Q: What does HSE06 give for ordered Li2Sn0.5Si0.5S3 (P1) (+4.5% axial strain along [100] at fixed cross-section)?
A: The theoretical band-gap energy is 3.5 eV.

Task: estimate the PBEsol+DMFT result for Mn3NP (Cmcm).
Answer: theoretical band-gap energy 0.0 eV

Q: What does r2SCAN give for MnFe8Pt3Pd4 (P4mm)?
A: The theoretical band-gap energy is 0.0 eV.

Task: estimate the HSE06+D3(BJ) result for C12H4I4Se2S4 (P-1).
Answer: theoretical band-gap energy 0.2 eV

Task: estimate the HSE03+SOC result for NbAgSi2 (P4/nmm).
Answer: theoretical band-gap energy 0.0 eV

Q: What does r2SCAN+D3(BJ) give for GeH3F (P2_1/c)?
A: The theoretical band-gap energy is 6.2 eV.

Task: estimate the B3PW91 result for ordered LaTa0.5Nb0.5O4 (P-1).
Answer: theoretical band-gap energy 5.4 eV

Q: What does rVV10 give for CS2 (Cmce) (+3% isotropic strain within the (010) plane)?
A: The theoretical band-gap energy is 2.8 eV.

Task: estimate the PBEsol result for Ta2O5 (C2/m) (+1.2% strain applied along the [100] axis).
Answer: theoretical band-gap energy 3.1 eV
Measurements on Ta2O5 (phase not stated) find a band gap of 4.0 eV (n-type).

Q: What does HSE06 give for MoOs3 (Pmmn) (constrained to the CrOs3 lattice)?
A: The theoretical band-gap energy is 0.0 eV.

Task: estimate the HSE06+D3 result for C8H6Te2 (P2_1/c) (external pressure of 2 GPa).
Answer: theoretical band-gap energy 2.4 eV

Q: What does PBEsol give for BaIn (Cmcm)?
A: The theoretical band-gap energy is 0.0 eV.